DFT results

tetragonal (P42/nmc) phase of Hf0.5Zr0.5O2 doped with Pr on 6.25% of cation sites, with 1.56% of the O sites vacant for charge compensation, fully relaxed Hf15Zr15Pr2O63 supercell, one special quasi-random structure | r2SCAN+rVV10 (remark: the tetragonal cell is distorted, and is tetragonal only on average) | effective coordination number of Pr 7.2 | mean bond length of Pr 2.393 Å | effective coordination number of Hf 6.4 | mean bond length of Hf 2.127 Å | effective coordination number of Zr 6.7 | mean bond length of Zr 2.157 Å